DFT results

crystal; space group; system; method; remark; result
monoclinic HfO2; P21/c; Ir on Hf's site, net spin 0 μB at charge -1 and 1 μB at charge -2; HSE06 hybrid DFT; "a lower electronic state was found; one charge is never the lowest (negative U); one vibration describes it poorly; the host also self-traps holes; such values missed their lab check"; PL band width W(0 K) for hole capture by the -2 state 0.39 eV
beta-trisilicon tetranitride; -; Mn_Si center, net spin 3 μB at charge 0 and 4 μB at charge -1; r2SCAN meta-GGA; such values missed their lab check; emission FWHM at 0 K for electron capture in charge state 0 0.58 eV